HSE06 on r2SCAN+rVV10 geometries run on aluminum and vanadium co-doped HfO2, antipolar orthorhombic phase (Pbca), at 6.25% and 6.25% of cation sites, respectively, stress-free, one quasi-random Hf28Al2V2O64 cell (remark: not checked against measurements) finished: relative energy with respect to the ferroelectric Pca2_1 phase = 36.1 meV per formula unit
r2SCAN run on amorphous phase of In-Ga-Zn-O with 1:3:2 cation stoichiometry, O atom (bonded to 3 Ga; to 1 In and 2 Ga without the defect; 2.54 Å from the defect) at interstitial H (charge -1; as H on metal; nearest metals Ga at 1.8 Å, In at 1.9 Å, Ga at 3.1 Å, Ga at 3.3 Å and Ga at 3.3 Å) (remark: such values missed their lab check; a learned potential made the glass; usually not the lowest form at this charge; includes a lasting rearrangement of the glass) finished: C_Q(¹⁷O) = 3.54 MHz, η (EFG) = 0.45